First-principles data

Q: What does r2SCAN with HSE06 band edges give for Gd/ZnTe (001) (remark: this method failed a lab check: a barrier's change between two contacts on one III–V crystal; this method failed a lab check: a barrier's change between two nitrides or other such compounds on Si or Ge; 4f levels left out)?
A: The electron barrier is 1.06 eV and the hole barrier is 0.900 eV.

Q: What does r2SCAN with HSE06 band edges give for Hf5Si3/Ge (001)?
A: The electron barrier is 0.414 eV and the hole barrier is 0.239 eV.

Task: estimate the r2SCAN+rVV10 with HSE06 band edges result for fcc Au (100) on a monoclinic HfO2 (11-1) substrate (remark: this method failed a lab check: a barrier's change between two metals on one substrate).
Answer: electron barrier 2.45 eV and hole barrier 3.22 eV
Experiment gives Au on HfO2 a Schottky barrier for electrons of 3.7 eV (film, internal photoemission).

Task: estimate the r2SCAN+rVV10 with HSE06 band edges result for α-Al (110) on a cubic ZnAl2O4 (110) substrate (remark: this method failed a lab check: a barrier's change between two metals on one substrate).
Answer: electron barrier 2.38 eV and hole barrier 3.65 eV

Q: What does r2SCAN+rVV10 with HSE06 band edges give for monolayer GaSe on Co(10-10) (remark: this method failed a lab check: a barrier's change between two contacts, against spectra)?
A: The electron barrier is 0.759 eV and the hole barrier is 2.23 eV.

Q: What does r2SCAN+rVV10 with HSE06 band edges give for monolayer ZrS2 supported on Au (110) (remark: this method failed a lab check: a barrier's change between two contacts, against spectra)?
A: The electron barrier is 0.327 eV and the hole barrier is 1.66 eV.

Q: What does r2SCAN+rVV10 with HSE06 band edges give for tetragonal ZrSiSe (001) on a tetragonal Ba2HfS4 (001) substrate (remark: this method failed a lab check: a barrier's change between two metals on one substrate)?
A: The electron barrier is 0.944 eV and the hole barrier is 0.678 eV.

Task: estimate the r2SCAN+rVV10 with HSE06 band edges result for monoclinic MoO2 (10-1) on a cubic CuCl (110) substrate (remark: this method failed a lab check: a barrier's change between two metals on one substrate).
Answer: electron barrier 1.54 eV and hole barrier 0.828 eV

Task: estimate the r2SCAN+rVV10 with HSE06 band edges result for hexagonal Re (10-11) on a tetragonal Ca3BN3 (110) substrate (remark: this method failed a lab check: a barrier's change between two metals on one substrate).
Answer: electron barrier 0.0237 eV and hole barrier 1.27 eV

Task: estimate the r2SCAN+rVV10 with HSE06 band edges result for hexagonal YCu5 (10-10) on a monoclinic InNbO4 (010) substrate (remark: this method failed a lab check: a barrier's change between two metals on one substrate).
Answer: electron barrier 0.513 eV and hole barrier 4.36 eV

Q: What does r2SCAN+rVV10 with HSE06 band edges give for Im-3m Ta(110) on R-3m RbTmS2(10-14) (remark: this method failed a lab check: a barrier's change between two metals on one substrate; 4f levels left out)?
A: The electron barrier is 0.0779 eV and the hole barrier is 3.10 eV.

Q: What does r2SCAN+rVV10 with HSE06 band edges give for orthorhombic NiSi (111) on a monoclinic Li3TaO4 (001) substrate (remark: this method failed a lab check: a barrier's change between two metals on one substrate)?
A: The electron barrier is 2.13 eV and the hole barrier is 4.03 eV.

Q: What does r2SCAN with HSE06 band edges give for Cu on CdZnTe2(001) (remark: this method failed a lab check: a barrier's change between two contacts on one III–V crystal; this method failed a lab check: a barrier's change between two nitrides or other such compounds on Si or Ge)?
A: The electron barrier is 0.541 eV and the hole barrier is 0.936 eV.

Q: What does r2SCAN+rVV10 with HSE06 band edges give for rhombohedral Ni3Se2 (10-11) on an orthorhombic P (010) substrate (remark: this method failed a lab check: a barrier's change between two metals on one substrate)?
A: The electron barrier is 0.371 eV and the hole barrier is 0.0215 eV.

Q: What does r2SCAN+rVV10 with HSE06 band edges give for cubic TiN (100) on a cubic TiNiSn (100) substrate (remark: this method failed a lab check: a barrier's change between two metals on one substrate)?
A: The electron barrier is -0.0313 eV and the hole barrier is 0.627 eV.

Q: What does r2SCAN+rVV10 with HSE06 band edges give for tetragonal CoGa3 (001) on a cubic CdSe (100) substrate (remark: this method failed a lab check: a barrier's change between two metals on one substrate)?
A: The electron barrier is 0.504 eV and the hole barrier is 0.887 eV.

Task: estimate the r2SCAN+rVV10 with HSE06 band edges result for hexagonal NbSe2 (0001) on a half-Heusler YNiSb (110) substrate (remark: this method failed a lab check: a barrier's change between two metals on one substrate).
Answer: electron barrier 0.220 eV and hole barrier 0.181 eV

Task: estimate the r2SCAN with HSE06 band edges result for Ti3SiC2 on Si(001) (remark: this method failed a lab check: a barrier's change between two nitrides or other such compounds on Si or Ge).
Answer: electron barrier 0.458 eV and hole barrier 0.661 eV

Q: What does r2SCAN+rVV10 with HSE06 band edges give for fcc Pt (111) on a hexagonal BaNiO3 (10-10) substrate (remark: this method failed a lab check: a barrier's change between two metals on one substrate)?
A: The electron barrier is 0.912 eV and the hole barrier is 2.28 eV.

Task: estimate the r2SCAN+rVV10 with HSE06 band edges result for P63/mmc Mg(0001) on P63/mmc GaS(0001) (remark: this method failed a lab check: a barrier's change between two metals on one substrate).
Answer: electron barrier 0.282 eV and hole barrier 2.00 eV

Q: What does r2SCAN+rVV10 with HSE06 band edges give for P4/mmm NbIr(101) on C2/m HgCdO2(11-1) (remark: this method failed a lab check: a barrier's change between two metals on one substrate)?
A: The electron barrier is 0.0357 eV and the hole barrier is 1.81 eV.

Task: estimate the r2SCAN+rVV10 with HSE06 band edges result for P63/mmc TaS2(0001) on Cmcm BaPdS2(110), fit 2 (remark: this method failed a lab check: a barrier's change between two metals on one substrate).
Answer: electron barrier 0.668 eV and hole barrier 0.534 eV

Q: What does r2SCAN with HSE06 band edges give for Sr/ZnSe (110) (remark: this method failed a lab check: a barrier's change between two contacts on one III–V crystal; this method failed a lab check: a barrier's change between two nitrides or other such compounds on Si or Ge)?
A: The electron barrier is 0.670 eV and the hole barrier is 1.62 eV.

Q: What does r2SCAN+rVV10 with HSE06 band edges give for β-Mo2N (001) on a tetragonal MgF2 (100) substrate (remark: this method failed a lab check: a barrier's change between two metals on one substrate)?
A: The electron barrier is 2.19 eV and the hole barrier is 7.44 eV.

Q: What does r2SCAN+rVV10 with HSE06 band edges give for P63/mmc Sm(0001) on Cmce Ba2PdF6(100) (remark: this method failed a lab check: a barrier's change between two metals on one substrate; 4f levels left out)?
A: The electron barrier is 0.625 eV and the hole barrier is 3.40 eV.

Task: estimate the r2SCAN+rVV10 with HSE06 band edges result for a film of TiN (001) on β-YF3-type YF3 (111).
Answer: electron barrier 2.52 eV

Q: What does r2SCAN+rVV10 with HSE06 band edges give for Im-3m Ta(110) on R-3c Al2O3(01-12), fit 4 (remark: this method failed a lab check: a barrier's change between two metals on one substrate)?
A: The electron barrier is 3.32 eV and the hole barrier is 4.88 eV.

Q: What does r2SCAN+rVV10 with HSE06 band edges give for cubic Laves phase NdPt2 (111) on a trigonal ZrSe2 (0001) substrate (remark: this method failed a lab check: a barrier's change between two metals on one substrate; 4f levels left out)?
A: The electron barrier is 0.155 eV and the hole barrier is 0.690 eV.

Task: estimate the r2SCAN+rVV10 with HSE06 band edges result for cubic LaRu2 (111) on a β-Mg2V2O7 (001) substrate (remark: this method failed a lab check: a barrier's change between two metals on one substrate).
Answer: electron barrier 0.389 eV and hole barrier 3.83 eV

Task: estimate the r2SCAN+rVV10 with HSE06 band edges result for Pnnm Pd2B(110) on P21/c PrCuS2(001) (remark: this method failed a lab check: a barrier's change between two metals on one substrate; 4f levels left out).
Answer: electron barrier 0.911 eV and hole barrier 1.15 eV

Task: estimate the r2SCAN+rVV10 with HSE06 band edges result for hexagonal Zr (0001) on an orthorhombic FeP2 (001) substrate (remark: this method failed a lab check: a barrier's change between two metals on one substrate).
Answer: electron barrier 0.736 eV and hole barrier 0.878 eV

Task: estimate the r2SCAN with hybrid band edges result for the a-Si0.8Lu0.2O1.9/GaN insulator-semiconductor interface (remark: a learned potential made the glass; this method failed a lab check: barrier for electrons).
Answer: electron barrier 3.36 eV